First-principles data

1. rutile MoO2 [P42/mnm], (101) surface, 7.8 Å film: DFT-LDA magnetic moment 0.00 μB/atom
2. MgSc2Mn [P4/mmm], (110) surface, 8.9 Å film: DFT (PBEsol) magnetic moment 0.49 μB/atom
3. Fe₅Pt₅Pd₂ [C2/m, no. 12]: DFT (r2SCAN) magnetic moment 1.50 μB/atom
4. MnFe2Ni [P3m1], (11-20) surface, 4.9 Å film: hybrid DFT (HSE06) magnetic moment 2.83 μB/atom
5. Fe₂Hf₃Si₄ [C2/m, no. 12], (010)-oriented surface, 5.8 Å film: hybrid DFT (HSE06) magnetic moment 0.56 μB/atom
6. SrCoGe₂ [R3̄m, no. 166], (112̄0)-oriented surface, 8.0 Å film: DFT (PBEsol) (remark: doubtful) magnetic moment 0.00 μB/atom
7. Cu₃Nb₂O₈ [P1̄, no. 2]: DFT (PBEsol) (remark: not the ground state) magnetic moment 0.21 μB/atom
8. W₃Fe₄Ga [Pmmm, no. 47]: DFT (r2SCAN) magnetic moment 1.00 μB/atom
9. Nb₃Mo₂Ru, slab cut parallel to the (010) plane, about 14 Å thick ({110} on the underlying cubic axes), with Co for the outermost Ru: DFT (PBEsol) magnetic moment 0.02 μB/atom
10. BaTiNiAs₂ [I4̄m2, no. 119], (100)-oriented surface, 8.0 Å film: hybrid DFT (HSE06) magnetic moment 0.10 μB/atom
11. Fe₅CoPt₄ [Pmmm, no. 47], (110)-oriented surface, 6.5 Å film: vdW-DF2 magnetic moment 1.72 μB/atom
12. MnFeAl₄ [P4/mmm, no. 123], (101)-oriented surface, 8.5 Å film: DFT (PBEsol) (remark: doubtful) magnetic moment 0.20 μB/atom
13. MnPdO4 [C2/m], sheet, 2 layers: DFT (r2SCAN) (remark: not the ground state) magnetic moment 0.50 μB/atom
14. La₂YIrO₇ [Ama2, no. 40]: DFT (r2SCAN) magnetic moment 0.18 μB/atom
15. Cr₂PdTe₆ [P3̄1m, no. 162]: vdW-DF-C09 magnetic moment 0.57 μB/atom
16. V₂Se₃ [P1̄, no. 2]: DFT (PBEsol) (remark: not the ground state) magnetic moment 0.18 μB/atom
17. Pt4Ni4Ga, (100) film, about 8 Å thick (on the ordered crystal's own axes), with Co for the outermost Ni: DFT-LDA magnetic moment 0.60 μB/atom
18. KScRu₂O₆ [Imm2, no. 44], (100)-oriented surface, 11.3 Å film: HSEsol magnetic moment 0.40 μB/atom
19. Heusler TiCo₂Ge, (110)-oriented surface, 8.2 Å film: DFT (r2SCAN) magnetic moment 0.35 μB/atom
20. Sr₂NiO₃Cl [P4/nmm, no. 129], (100)-oriented surface, 9.5 Å film: DFT (r2SCAN) magnetic moment 0.14 μB/atom
21. BiMnSe₃ [P2₁/m, no. 11]: MS1 magnetic moment 0.70 μB/atom
22. TlMnCl₃ [Pnma, no. 62], (010)-oriented surface, 5.6 Å film: DFT (PBEsol) magnetic moment 1.00 μB/atom
23. GdSeO₃Cl [Pnma, no. 62], (010)-oriented surface, 3.5 Å film: DFT (PBEsol) magnetic moment 1.17 μB/atom
24. Sc2MnRh3 [Cmmm], (010) surface, 6.6 Å film: hybrid DFT (HSE06) magnetic moment 0.80 μB/atom